indium gallium oxide (amorphous, 1 In per 1 Ga), O atom (bonded to 3 In and 1 Ga; 2.59 Å from the defect) at an O vacancy holding two H (charge +2; as one H on metal and a hydroxyl; the missing O was bonded to 2 In and 1 Ga; nearest metals Ga at 1.9 Å, In at 2.3 Å, In at 2.3 Å, Ga at 3.6 Å and In at 3.7 Å) | r2SCAN (remark: not checked against measurements; a learned potential made the glass; without the cell's charged background, about 0.2 eV higher per unit of positive charge; with the core hole its sign may differ) | initial-state O 1s core-level shift (CLS) from the mean O binding energy in the defect-free film: 0.23 eV | O 1s binding energy shift without final-state effects, relative to the same atom in the absence of the defect: 0.22 eV
substitutional Sc on the Al site with a paired N vacancy at the 180° domain boundary on the (10$\bar{1}$0) plane in wurtzite AlN, inversion boundary IDB* with zigzag structure, defect charge state +1, located at (0.333, 0.667, 0) and (-0.333, 0.333, 0) of the paraelectric parent cell, periodic wall area 93 Å² per defect, wall moved without bending | HSE06 on r2SCAN+rVV10 geometries (remark: not checked against measurements) | domain-wall motion barrier without the defect, for the same wall area: 3.071 eV
interfacial F in the Ir(111)/Ti-TiN(111) coincidence interface (Ti-terminated TiN), most stable interstitial site, one solute atom per 1.02 nm², matched at 16:13 surface cells, rotated by 13.9°, TiN strained by 0.8% and 0.8% | r2SCAN (remark: not checked against measurements; an idealized interface, with no sites tried inside the TiN) | segregation energy relative to a substitutional site in bulk Ir (negative = favorable segregation): -3.01 eV
C (Fd-3m), Cu on C's site, charge -1, 2 unpaired electrons, no free-carrier scattering | HSE06 (partly with r2SCAN force constants) + T-matrix and Boltzmann transport (remark: the same calculation in r2SCAN missed its lab check on dopants that give free carriers; leaves out scattering by the defect's spin or reorientation; rough, as its spin state depends on the k-points) | defect concentration at which κ$_{latt}$(300 K) is 10% below its defect-free value: 7.4e+17 per cm³ | defect concentration at which κ$_{latt}$(300 K) is 50% below its defect-free value: 1.3e+19 per cm³